Calculated properties

When a carbon–carbon defect pair (C(i)–C(i)) in cubic diamond (C) (C1 geometry, q = -1) is calculated with HSE06 at r2SCAN's lattice, the d_min(C–C) at the defect is 1.278 Å and the C–C distance, 2nd shortest at the defect is 1.356 Å.
We ran RPBE at r2SCAN's lattice on interstitial C in 3C-SiC [F-43m] (3C polytype, charge 0, D2d symmetry) (remark: the ground state's spin is unsure) and found that its C–C bond length at the defect is 1.377 Å.